thermal ALD of CuAl2 on Al-terminated θ-CuAl2(001) from Cu(dmap)2, then Al(CH3)3, then H2 (doses: 10 Pa for 2 s then 100 Pa for 10 s then 100 Pa for 10 s, with 5 s purges, dmap: 1-dimethylamino-2-propoxide) was studied in a mean-field microkinetic model on RPBE//rev-vdW-DF2 (worse than guessing on published processes) (remark: this model missed its lab check; the precursor already loosens a ligand as it lands; the model has no sink for the precursor's carbon, so any that stays limits growth; saturation is unsure, as dense layers rebuild the surface; no growth of CuAl2, with solid Al2O3 favoured; that may be false, as this functional puts deposition too far uphill), where its net Al growth per cycle (100 °C) equals 0.00 atoms/nm² and its net Cu growth per cycle (100 °C) equals 0.00 atoms/nm².

the Ti(C6H6)2/Al(CH3)2Cl/H2 thermal ALD process for TiAl on Al-terminated γ-TiAl(110) (doses: 10 Pa for 2 s then 100 Pa for 10 s then 100 Pa for 10 s, with 5 s purges) was studied in a mean-field microkinetic model on r2SCAN+rVV10//rev-vdW-DF2 (worse than guessing on published processes) (remark: this model missed its lab check; the model has no sink for the precursor's carbon, so any that stays limits growth; saturation is unsure, as dense layers rebuild the surface; the slab's lower magnetic state isn't used; no growth of TiAl, with solid TiC favoured; that may be false, as this functional puts deposition too far uphill; not yet steady), where its net Al growth per cycle (200 °C) equals 0.064 atoms/nm² and its net Ti growth per cycle (200 °C) equals 0.00 atoms/nm².

thermal ALD of RuAl on Al-terminated RuAl(100) from Ru(C6H6)(chd), then Al(C2H5)3 (doses: 10 Pa for 2 s then 100 Pa for 10 s, with 5 s purges, chd: 1,3-cyclohexadiene) was studied in a mean-field microkinetic model on rev-vdW-DF2 (worse than guessing on published processes) (remark: this model missed its lab check; growth from the precursor alone may be false; the model has no sink for the precursor's carbon, so any that stays limits growth; the cycles deposit an excess of the co-reactant's metal, off the film's composition, with solid Al4C3 favoured; the co-reactant alone keeps depositing its own metal), where its net Al growth per cycle (300 °C) equals 11000 atoms/nm² and its net Ru growth per cycle (300 °C) equals 0.18 atoms/nm².

thermal ALD of NiAl on Al/Ni-terminated NiAl(110) from Ni(Me-amd)2, then Al(C2H5)3 (doses: 10 Pa for 2 s then 100 Pa for 10 s, with 5 s purges, Me-amd: N,N'-dimethylacetamidinate) was studied in a mean-field microkinetic model on optB88-vdW//rev-vdW-DF2 (worse than guessing on published processes) (remark: this model missed its lab check; growth from the precursor alone may be false; the precursor already loosens a ligand as it lands; the model has no sink for the precursor's carbon, so any that stays limits growth; self-limited growth, off the film's composition, with solid C favoured), where its net Al growth per cycle (100 °C) equals 0.00 atoms/nm² and its net Ni growth per cycle (100 °C) equals 2.5 atoms/nm².